Computed values

olivine CdLiPO4, -2.25% uniaxial strain along [100], other dimensions held / PBE / calculated minimum direct energy gap 3.566 eV